Computed values

* triclinic NaBiH₂F₈ (P1̄): r2SCAN+rVV10 energy above the ground-state hull 38 meV/atom, atomization energy per atom 3.39 eV atom⁻¹, crystallographic density Dx 4.25 g/cm^3, formation energy E_f calculated with spin–orbit coupling (SOC) -2.057 eV atom⁻¹
* cubic Fe₂AlSi (Fm3̄m): r2SCAN meta-GGA optical absorption per unit volume of a small spherical particle in water between 400 and 700 nm 14 μm²/μm³, optical absorption per unit volume of a small spherical particle in water between 700 and 1350 nm 9.7 μm²/μm³
* LiOH·H2O (C2/m): r2SCAN+rVV10 principal EFG component Vzz at the Li site 0.069 ×10²¹ V/m², (Vxx − Vyy)/Vzz at the Li site 0.70, modulus of the lithium nuclear quadrupole coupling e²Qq/h 0.067 MHz, highest nuclear quadrupole resonance frequency of lithium 0.036 MHz
* tetragonal La₂Pd₄CuSb₃ (P4̄m2): r2SCAN meta-GGA number of 5d electrons per lanthanum atom in filled states 2.1, DOS-weighted average of E − EF over occupied La 5d states -2.40 eV, number of 4f electrons per lanthanum atom in filled states 0.2, DOS-weighted average of E − EF over occupied La 4f states -1.85 eV, number of 4d electrons per palladium atom in filled states 9.4, DOS-weighted average of E − EF over occupied Pd 4d states -3.38 eV
* orthorhombic Ba₂Zn₂Bi₃ (Cmcm): r2SCAN+rVV10 avg. Im ε_inter for λ from 800 to 2500 nm 15
* monoclinic CdNiCl₄ (C2/m): r2SCAN+U+rVV10 ΔEf -1.2 eV atom⁻¹
* LaIrGa2 (P21/m): r2SCAN meta-GGA modulus of elasticity in shear 26.7 GPa, modulus of elasticity in tension 72.6 GPa, transverse contraction ratio 0.36, crystallographic density Dx 9.63 g/cm^3, B 77.0 GPa, A^U 3.8
* Ni3Ge (I4/mmm): r2SCAN meta-GGA density of states at the Fermi energy 0.54 per eV per atom
* rhombohedral CaMg₂Au₂Zn₂ (R3̄m): r2SCAN meta-GGA bulk elastic modulus 61 GPa
* ThNi2Si2 (I4/mmm): r2SCAN meta-GGA optical absorption per unit volume of a small spherical particle in water between 400 and 700 nm 17 μm²/μm³, optical absorption per unit volume of a small spherical particle in water between 700 and 1350 nm 7.8 μm²/μm³
* triclinic C₁₁H₁₀CdN₂O₅ (P1̄): r2SCAN+rVV10 principal EFG component Vzz at the Cd site -12.1 ×10²¹ V/m², (Vxx − Vyy)/Vzz at the Cd site 0.03
* MgAgAu2 (I-4m2): r2SCAN meta-GGA density of states at the Fermi energy 0.27 per eV per atom
* monoclinic Fe₃PdP₈ (P2/m): HSE06 hybrid DFT theoretical E_gap 0.0 eV
* orthorhombic K₂NiTe₂ (Immm): r2SCAN+rVV10 number of 3p electrons per potassium atom in filled states 6.0, occupied K 3p band centre relative to the VBM -14.59 eV, number of 3d electrons per nickel atom in filled states 9.0, occupied Ni 3d band centre relative to the VBM -1.09 eV, number of 5s electrons per tellurium atom in filled states 1.8, occupied Te 5s band centre relative to the VBM -10.87 eV
* tetragonal BaMgAg₂In (I4̄m2): r2SCAN meta-GGA imaginary dielectric function ε2 (interband only) at 0.5 eV 71, imaginary dielectric function ε2 (interband only) at 0.75 eV 52, imaginary dielectric function ε2 (interband only) at 1 eV 41, imaginary dielectric function ε2 (interband only) at 1.25 eV 27, imaginary dielectric function ε2 (interband only) at 1.5 eV 18, imaginary dielectric function ε2 (interband only) at 2 eV 7.5
* orthorhombic Eu₂SnO₄ (Pbam): r2SCAN meta-GGA Sn–O nearest-neighbor distance 2.05 Å, Eu–O nearest-neighbor distance 2.46 Å